First-principles data

Task: estimate the HSE06 result for the Sc-Ti pair (ScHf–TiHf) in monoclinic hafnia (P2$_{1}$/c) (charge 0, spin 1/2, about C1 symmetry, nucleus: O with 2 Hf at 2.04 to 2.05 Å and 1 Sc at 2.12 Å, 2.7 Å from the atom with the most spin) (remark: a lower, rearranged state exists).
Answer: isotropic hyperfine parameter a for ¹⁷O -7.61 MHz, A$_{dip}$(¹⁷O) (A∥ = A$_{iso}$ + 2A_dip) -8.91 MHz, electric quadrupole interaction constant eQV_zz/h of O-17 1.06 MHz, asymmetry parameter of the electric-field-gradient (EFG) tensor 0.43, site spin magnetisation (Voronoi-cell integration) 0.051 electrons and atomic s spin population ρ$_{s}$ (PAW sphere) 0.001 electrons